Calculated properties

With DFT (PBE), we obtain for monoclinic Li$_{2}$PdO$_{2}$ in C2/c an E$_{f}$ of -1.07 eV/atom.

With DFT (PBEsol), we obtain for ZrTiO4 in I-4m2 (-1.2% uniaxial strain along [110]) a mean transverse normal strain of 0.505 %.

With LDA+SOC, we obtain for monoclinic ordered Ga$_{0.75}$Al$_{0.25}$P in Cm (+1.5% equibiaxial strain in (001)) a calculated energy band gap of 1.13 eV.

Experimentally, LiTaO3 (R3c) has a band gap of 4.7 eV. With DFT-LDA, we obtain for orthorhombic lithium tantalate in Cmcm a calculated energy band gap of 3.58 eV.

With DFT (PBE), we obtain for tetragonal ordered RbCl$_{0.5}$Br$_{0.5}$ in P4/mmm (lattice parameters set to Cs$_{2}$ClBr values) an average nearest-neighbour interatomic distance of 3.706 Å and an average distance from the Rb site to its 14 nearest neighbors of 3.971 Å.

With r2SCAN+rVV10, we obtain for monoclinic HfPtSe$_{4}$ in C2/m (remark: doubtful: it includes the strain energy of another functional's geometry) an E$_{f}$ of -0.91 eV/atom.

Calculations on a 2D sheet of bismuth telluride (+2% uniaxial strain along the shortest lattice vector) with DFT (PBEsol) yield a m$_{e}$* of 0.09 m_e.

Calculations on Cu15Al4 in P4/mmm (+4.5% biaxial strain in the (001) plane) with DFT (r2SCAN) (remark: doubtful) yield a strain energy of 12.71 meV atom⁻¹.

With PBE+SOC, we obtain for a 2D sheet of HfSnS$_{2}$Se$_{2}$ (uniaxial strain ε$_{yy}$ = -3%, y in-plane and ⊥ shortest lattice vector) (remark: doubtful) a vacuum work function of 5.83 eV.

Calculations on YGaAl2N4 in P3m1 (-1% uniaxial strain along [0001]) with GW (G₀W₀@PBE) yield a calculated E$_{g}$^dir of 3.537 eV.

Calculations on Pb3HfTi2O9 in Cm with hybrid DFT (HSE06) yield a calculated E$_{g}$^dir of 3.796 eV.

With DFT (r2SCAN), we obtain for rhombohedral ordered SnS$_{1.25}$Se$_{0.75}$ in R3m a m$_{e}$* of 0.37 m_e.